{"formula": "orthorhombic CrYbO3 (001) surface", "sg": "Pnma", "case": "terminated by 2 O, with O beneath, from the bulk band edges", "xc": "r²SCAN", "VBM depth below vacuum [eV]": 4.82}
{"formula": "triclinic C18H30CdN4O6S2 (001) surface", "sg": "P-1", "case": "H-terminated, with 2 H, OH, H and C2H2 beneath, from the bulk band edges", "xc": "r²SCAN+rVV10", "VBM depth below vacuum [eV]": 5.49}
{"formula": "orthorhombic FeYO3 (121) surface", "sg": "Pnma", "case": "O-terminated, with 2 O, O and O beneath, from the bulk band edges", "xc": "r²SCAN+U", "VBM depth below vacuum [eV]": 6.50}
{"formula": "monoclinic MoCu3La4O12 (001) surface", "sg": "P2_1/m", "case": "O-terminated, with La2MoO5 beneath, from the bulk band edges", "xc": "r²SCAN", "VBM depth below vacuum [eV]": 5.26}
{"formula": "rhombohedral V2Ca2SrO8 (01-12) surface", "sg": "R-3", "case": "O-terminated, with Ca beneath, from the bulk band edges", "xc": "r²SCAN", "VBM depth below vacuum [eV]": 6.89}
{"formula": "Ba2SrMoO6", "sg": "C2/m", "case": "(11-1) surface, ending in O over SrMoO2, from the bulk band edges", "xc": "HSE", "VBM depth below vacuum [eV]": 6.15}
{"formula": "orthorhombic KYSe2O6 (101) surface", "sg": "Pnma", "case": "O-terminated, with 2 K beneath, from the bulk band edges", "xc": "r²SCAN", "VBM depth below vacuum [eV]": 5.77}
{"formula": "gamma-TeO2", "sg": "P212121", "case": "(010) surface, ending in Te over O, from the bulk band edges", "xc": "r²SCAN", "VBM depth below vacuum [eV]": 5.92}
{"formula": "orthorhombic Cu3PSe2S2 (100) surface", "sg": "Pmn2_1", "case": "S-terminated, with 2 Cu beneath, from the bulk band edges", "xc": "HSE", "VBM depth below vacuum [eV]": 6.33}
{"formula": "monoclinic V4NiCuO12 (100) surface", "sg": "C2", "case": "terminated by 4 O, with 2 V and O beneath, from the bulk band edges", "xc": "r²SCAN+U", "VBM depth below vacuum [eV]": 8.33}
{"formula": "Mg6HfS8", "sg": "Fm-3m", "case": "(100) surface, ending in Mg2HfS4 over Mg4S4, from the bulk band edges", "xc": "r²SCAN", "VBM depth below vacuum [eV]": 5.84}
{"formula": "tetragonal ZnLaPO (101) surface", "sg": "P4/nmm", "case": "La-terminated, with ZnO beneath, from the bulk band edges", "xc": "r²SCAN", "VBM depth below vacuum [eV]": 2.90}
{"formula": "trigonal Sn2MnBa3O9 (0001) surface", "sg": "P-3m1", "case": "Sn-terminated, with BaO3 beneath, from the bulk band edges", "xc": "HSE", "VBM depth below vacuum [eV]": 6.47}
{"formula": "rhombohedral Nb3HfO6 (10-11) surface", "sg": "R-3", "case": "O-terminated, with O and HfNb beneath, from the bulk band edges", "xc": "r²SCAN", "VBM depth below vacuum [eV]": 4.34}
{"formula": "MgCdO2", "sg": "R-3m", "case": "(10-17) surface, ending in half a plane of O over Cd, from the bulk band edges", "xc": "r²SCAN", "VBM depth below vacuum [eV]": 5.64}
{"formula": "monoclinic Ni6Ba8N7 (010) surface", "sg": "C2/c", "case": "terminated by 2 Ba, with 2 N beneath, from the bulk band edges", "xc": "r²SCAN", "VBM depth below vacuum [eV]": 2.52}
{"formula": "trigonal Cr2S3 (10-10) surface", "case": "Cr3S4-terminated, with Cr2S4 beneath, from the bulk band edges", "xc": "HSE", "VBM depth below vacuum [eV]": 6.46}
{"formula": "monoclinic Zr2Sc2O7 (001) surface", "sg": "C2/m", "case": "terminated by half a layer of Sc, with 2 O beneath, from the bulk band edges", "xc": "HSE", "VBM depth below vacuum [eV]": 7.40}
{"formula": "monoclinic FeAlO5P (100) surface", "sg": "P2_1/c", "case": "Fe-terminated, with O beneath, from the bulk band edges", "xc": "r²SCAN+U", "VBM depth below vacuum [eV]": 6.19}
{"formula": "tetragonal ordered ZnSn0.5Si0.5P2 (001) surface", "sg": "I-4", "case": "terminated by half a layer of P, with ZnSn beneath, from the bulk band edges", "xc": "r²SCAN", "VBM depth below vacuum [eV]": 5.51}
{"formula": "double perovskite WCoCa2O6 (001) surface", "case": "terminated by 2 O, with CoW beneath, from the bulk band edges", "xc": "HSE", "VBM depth below vacuum [eV]": 6.58}
{"formula": "Cu2Ga2Te3Se", "sg": "C2", "case": "(110) surface, ending in Te over Ga, from the bulk band edges", "xc": "HSE", "VBM depth below vacuum [eV]": 5.21}
{"formula": "InAlSb2", "sg": "P-4m2", "case": "(100) surface, ending in AlSb over InSb, from the bulk band edges", "xc": "HSE", "VBM depth below vacuum [eV]": 5.03}
{"formula": "Ni4TiGeO8", "sg": "F-43m", "case": "(111) surface, ending in half a plane of Ni over 4 O and Ti, from the bulk band edges", "xc": "HSE", "VBM depth below vacuum [eV]": 5.58}